formula	symmetry	system	theory	remark	result
amorphous In-Zn mixed oxide with a molar In-to-Zn ratio of 1:2	-	O atom (bonded to 1 In and 3 Zn; 3.30 Å from the defect) at interstitial H (charge +1; as a hydroxyl; nearest metals Zn at 2.3 Å, In at 2.6 Å, In at 2.8 Å, In at 2.9 Å and Zn at 3.2 Å)	r²SCAN	such values missed their lab check; a learned potential made the glass	quadrupole coupling C_Q of ¹⁷O 2.10 MHz; field-gradient asymmetry η 0.37
scission of surface-bound CH3C(CH)(O)C(CH)CH2 into surface-bound CH3C(O)C(CH)CH2 and CH on Ru(10-11)	-	-	optB88-vdW//rev-vdW-DF2	the same calculation in rev-vdW-DF2 missed its lab check	activation barrier from the adsorbed reactant 0.59 eV
ZnInGaO4	R3m	As on O's site, on the 3a site with 1 Ga + 3 Zn neighbours at a mean 1.98 Å	r2SCAN with HSE06 band edges	the host's gap may be too narrow; this method missed its lab check	transition level above valence band (0/-1) 2.63 eV; transition level below conduction band (0/-1) 0.40 eV
trigonal Te	#152	Al_i, using elemental reference phases for the atomic chemical potentials	HSE	an unsure finite-size correction; a lower state may be missing; not checked against measurements	formation energy with Fermi level in mid gap 0.77 eV; most stable charge with Fermi level in mid gap 1 e; formation energy with Fermi level at valence band top (charge +3) 0.09 eV; formation energy with Fermi level at valence band top (charge +1) 0.41 eV; formation energy with Fermi level at valence band top (charge 0) 0.86 eV
gaseous Fe(PF3)2⁺	-	quartet, cation of: bis(trifluorophosphine)iron	ωB97X-D3(BJ)	-	Hirshfeld charge on the Fe atom 0.36 e; Hirshfeld charge on each trifluorophosphine ligand 0.32 e; Hirshfeld spin population on the Fe atom 3.00; Hirshfeld spin population on each trifluorophosphine ligand 0.00
the reaction chain-C6* → CCCC* + C2* on Al-terminated Al3Ta(110)	-	chain-C6: a chain of bare carbon atoms	rev-vdW-DF2	this method missed its lab check	activation barrier from the adsorbed reactant 0.98 eV
the aqueous conversion of [Ce(SO4)2(OH)(H2O)5]²⁻ (dodecahedral, doublet, ligand bound by 2 sulfuryl O) to [Ce(SO4)2(OH)(H2O)4]²⁻ (dodecahedral, doublet, ligand bound by 3 sulfuryl O)	-	balanced by liquid water; ligand, in any protonation state: sulfate	LC-ωPBE-D3(BJ)/SMD//B3LYP-D4 with no outer waters	not checked against measurements	standard Gibbs energy change at 25 °C -18.8 kJ/mol
formation of MoO2(NH)Br* and H* from MoO2(NH2)Br* on the Mo/N-terminated β-Mo2N(001) slab	-	-	RPBE//rev-vdW-DF2	-	activation barrier from the adsorbed reactant 1.58 eV
m-ZrO2	-	(H_i–H_i) defect complex, charge +1, spin 1/2, about C1 symmetry, nucleus: Zr with 7 O at 2.13 to 2.25 Å and 1 H at 2.39 Å, with the most spin	HSE	hardly checked against measurements for such a metal; this charge is never the stable one; the orbital term is left out, and may be large; the isotropic part lacks core polarization	axial ⁹¹Zr hyperfine coupling b (A∥ = a + 2b) -10.8 MHz
alpha-Al2O3	-	F_O, charge -1, atom: Al with 4 O at 1.86 to 2.42 Å and 1 F at 1.91 Å, 1.5 Å from the defect	r2SCAN ΔSCF	such values missed their lab check, which had only other elements	core-level Al 2p binding-energy shift (relative to the perfect crystal) -1.01 eV; initial-state part of the Al 2p shift (relative to the perfect crystal) -0.38 eV; final-state (screening) part of the Al 2p shift (relative to the perfect crystal) -0.63 eV
monoclinic P21/c Hf0.5Zr0.5O2 with 12.5% cation-site Ga doping and 3.12% of O sites vacant for charge compensation	-	fully relaxed Hf14Zr14Ga4O62 supercell, one special quasi-random structure	HSE06 on r2SCAN+rVV10 geometries	not checked against measurements	calculated band gap (counting any defect levels) 5.32 eV
monoclinic P21/c ZrO2 with 9.38% cation-site Mg doping and 4.69% of O sites vacant for charge compensation	-	fully relaxed Zr29Mg3O61 supercell, one special quasi-random structure	r2SCAN+rVV10	not checked against measurements	calculated band gap (counting any defect levels) 3.96 eV
single gas-phase pair of neutral Pb and Bi atoms	-	lowest-energy electronic state found	scalar-relativistic r2SCAN	-	highest occupied orbital energy (1.6 Å apart) -4.40 eV; highest occupied orbital energy (1.8 Å apart) -4.98 eV; highest occupied orbital energy (2 Å apart) -5.46 eV; highest occupied orbital energy (2.2 Å apart) -5.55 eV; highest occupied orbital energy (2.4 Å apart) -5.25 eV; highest occupied orbital energy (2.6 Å apart) -4.96 eV
the aqueous cleavage of the Si-O bond of Si(CH3)3-OSi(OH)3 (a cluster model of a silylated oxide or low-k film) by HF with H3PO4	-	3 further explicit waters, etchant at 1 mol/L, its parts already together, direct path with no adduct	PBE0-D3(BJ)/SMD//B3LYP-D4	this method missed its lab check	Gibbs energy barrier at 25 °C (largest rise from the reactants or any minimum reached first) 94.7 kJ/mol; log10 of the Eyring rate per bond in s⁻¹ (25 °C, 1 mol/L of preassociated etchant) -3.8
amorphous TiO2 with 4.1 OH per 100 Å² of surface	-	bis(ethylcyclopentadienyl)ruthenium adsorbed on a full inhibitor layer of acetic acid (bound by AcOH + OH* → C2H3O2* + H2O; 4.1 per nm²), less one molecule per cell,, A = 1.46 nm², P = 10 Pa	transition-state theory on rev-vdW-DF2//r2SCAN+rVV10	not checked against measurements; one patch of a glass that a learned potential made; with estimated vibrations	log10 of the equilibrium fractional coverage by the intact molecule, ignoring reactions (250 °C) -5.5
bare Cu(111) surface	-	reaction [C4H9S]* + AlCl3 → Cl* + [C4H9S]AlCl2 at a full inhibitor layer of butanethiol (bound by BuSH → C4H9S* + ½ H2; 6.1 per nm²), 1.48 nm² supercell	r2SCAN+rVV10	-	Bader charge of the reacting Cu atom at the transition state 0.11 e; Bader charge of the reacting S atom at the transition state -0.49 e; Bader charge of the reacting Al atom at the transition state 2.42 e; Bader charge of the reacting Cl atom at the transition state -0.77 e
insertion reaction PtCl2(CO)2 + SiF2 → Pt(SiClF2)Cl(CO)2 in the gas phase	-	-	PBE0-D3(BJ)//ωB97X-D3(BJ)	the same calculation in ωB97M-V missed its lab check on activation energies; a lower saddle may exist	activation enthalpy at 298 K (from separated reactants, singlet path) -21.5 kJ/mol
Si(111) with every top Si atom bearing a single H	-	etch step (*Si)SiCl3 + HCl(g) → *SiH + SiCl4(g) (HCl breaking the last Si-Si back bond), 1.15 nm² surface cell	r2SCAN+rVV10	-	Si-Cl distance at the transition state (a bond that the reaction forms) 2.59 Å; Si-H distance at the transition state (a bond that the reaction forms) 1.86 Å; Cl-H distance at the transition state (a bond that the reaction breaks) 1.72 Å; Si-Si distance at the transition state (a bond that the reaction breaks) 2.75 Å; lower bound on the transition state's imaginary frequency 840 cm-1
La_Hf–V_O pair at the 180° domain wall lying in the (100) plane of the polar o-phase (Pca2₁) of HfO2	-	defect complex of charge +1 at (0, 0, 0) and (0.25, -0.25, -0.25) in the paraelectric parent cell, 3-coordinated O site, one per 51 Å² of wall, tetragonal pattern unreversed, polar layers unshifted, oxygen staying within its cation tetrahedron as the wall advances	PBEsol on r2SCAN+rVV10 geometries	not checked against measurements; depends on the cell's width	barrier for the same area of wall without the defect 0.321 eV
gaseous MoI4	-	name: molybdenum tetraiodide	ωB97M-V//ωB97X-D3(BJ)	not checked against measurements; unsure, as CCSD(T) disagrees	vertical ionization energy 8.19 eV; adiabatic ionization energy 8.21 eV
clean (001) face of TiSi2 in the C54 structure	-	Co atom (bonded to H and 2 C, and to 2 Si and Ti of the surface) of intact adsorbed CoCp2, surface coverage 0.64 nm⁻²	PBEsol ΔSCF on r2SCAN+rVV10 geometries	its lab check passed, but had no case like this; the thin slab distorts; the surface is metastable, as it has a lower form; partly dissociated, with a bond stretched by over 18%; its calibration, in a metal, may not carry over; less sure for a transition metal in a compound	core-level Co 2p3/2 binding energy (from the Fermi level, calibrated to one measured line) 778.14 eV
gas-phase dissociative ionization e⁻ + Cu(hfac) → Cu⁺ + hfac + 2 e⁻	-	hfac: hexafluoroacetylacetonato	ωB97M-V//ωB97X-D3(BJ)	not checked against measurements	thermochemical threshold energy at 0 K 11.47 eV
4H-SiC	P63mc	F on C's site next to a vacancy of Si, 4H polytype, charge +1, spin 1, on the hexagonal site of Si and the quasi-cubic site of C, about Cs symmetry, nucleus: C with 4 Si at 1.88 to 1.90 Å, 2.98 Å from the atom with the most spin, mean of 4 alike	HSE	-	principal ¹³C hyperfine value (smallest in size) 4.91 MHz; principal ¹³C hyperfine value (middle in size) 5.01 MHz; principal ¹³C hyperfine value (largest in size) 9.76 MHz; core-polarization part of the isotropic ¹³C hyperfine coupling -1.52 MHz
CaF2	Fm-3m	interstitial H, with the pure elements as reservoirs	rev-vdW-DF2 with HSE06 band edges	not checked against measurements	formation energy with Fermi level in mid gap 1.15 eV; most stable charge with Fermi level in mid gap 1 e